Simulation summary

At the DFT (PBEsol) level, InAl2GaP2Bi2 (space group Amm2) shows a ΔH_f of -0.07 eV/atom. According to hybrid DFT (HSE06), TlLiSSe (space group Cc) has a ΔH_f of -0.72 eV/atom. At the SevenNet-0 (machine-learned potential) level, Al2TaTi (space group Cmmm) shows a ΔH_f of -0.37 eV/atom. At the hybrid DFT (HSE06) level, YZn5 (space group F-43m) shows a ΔH_f of -0.15 eV/atom. At the DFT (PBEsol) level, K2RbLiOI2 (space group I4mm) shows a ΔH_f of -1.42 eV/atom. According to DFT (r2SCAN), Hf4C2SbTe (space group P-6m2) has a ΔH_f of -0.91 eV/atom. According to DFT (LDA), GaLaOSe2 (space group Pca21) (remark: doubtful: it includes the strain energy of another functional's geometry) has a ΔH_f of -1.91 eV/atom. At the DFT (r2SCAN) level, Cs2TeBr4I2 (space group C2/m) shows a ΔH_f of -1.28 eV/atom. At the optB88-vdW level, Ta2VCu (space group P42/mmc) shows a ΔH_f of 0.16 eV/atom. According to DFT (PBEsol), Zn2Mg2SeTe3 (space group P-4m2) has a ΔH_f of -0.64 eV/atom. At the PBEsol+D3(BJ) level, Zn3Cd3MgTe7 (space group R3m) (remark: doubtful: it includes the strain energy of another functional's geometry) shows a ΔH_f of -0.20 eV/atom. According to DFT (r2SCAN), MgLiRbTe2 (space group I-4m2) has a ΔH_f of -1.25 eV/atom. According to DFT (r2SCAN), Zn4HgS2Se3 (space group R3m) has a ΔH_f of -0.75 eV/atom. At the DFT (r2SCAN) level, Ag2MgSiSe4 (space group I-42m) shows a ΔH_f of -0.60 eV/atom. According to DFT (LDA), Zn2Hg2CdTe5 (space group R3m) (remark: doubtful: it includes the strain energy of another functional's geometry) has a ΔH_f of -0.25 eV/atom. According to vdW-DF3-opt1, RuGeSi (space group P-62m) has a ΔH_f of 0.04 eV/atom. At the DFT (PBEsol) level, LiAl2BiO6 (space group R3) shows a ΔH_f of -2.12 eV/atom. At the DFT (LDA) level, PtSrO3 (space group Cmcm) shows a ΔH_f of -1.94 eV/atom. According to DFT (PBEsol), CuZnV3 (space group I4mm) has a ΔH_f of 0.00 eV/atom. At the hybrid DFT (HSE06) level, V2HfSrO8 (space group C2/m) shows a ΔH_f of -2.96 eV/atom. At the DFT (r2SCAN) level, ZnHgPb2S4 (space group P3m1) shows a ΔH_f of -0.50 eV/atom. According to RPA@r2SCAN, RbCsSiH6 (space group F-43m) has a ΔH_f of -0.25 eV/atom. According to rev-vdW-DF2, AlHf2 (space group P63/mmc) has a ΔH_f of -0.33 eV/atom. According to r2SCAN+SOC, Ag3LiY2Ba2 (space group I4mm) has a ΔH_f of -0.17 eV/atom.